Computed values

YScNpO6 in P-31c
functional: r2SCAN
mean atomic volume: 13.8 Å3/atom